We ran HSE06 on r2SCAN geometries on an ordered alloy with C substituting for 1 of 32 Si atoms in silicon [Fd$\bar{3}$m, cubic] (Si$_{31}$C (I$\bar{4}$3m), uncharged cell, stretched in the [111] direction with all other strains free to relax) (remark: not checked against measurements; a rough estimate, from a coarse k-mesh; earlier instabilities weren't tested) and found that its ideal tensile strength (ITS) estimate at the critical strain from r2SCAN is 22.9 GPa.